Simulation summary

With PET-OMat-S (machine-learned potential), we obtain for a neutral vacancy on the Pt sublattice (next to 1 Fe, 7 Ni and 4 Pt) in Fe2Pt4Ni5 (space group C2/m) (33-atom cell, from the pure elements) a defect formation enthalpy ΔHf of 1.6 eV.

With HSE06, we obtain for a Cd dopant on an Ag site in BaPdAg (space group P-6m2) (1 in 12) an energy of substitution of -0.4 eV.

With HISS, we obtain for the (11-20) surface of YScAu2Ga2 (space group P-3m1) (6.6 Å film) a calculated band-gap energy of 0.0 eV.

With PBEsol, we obtain for the Au6Ag2Zn3(100) surface (space group C2/m) (9.2 Å film) a workfunction of 4.7 eV.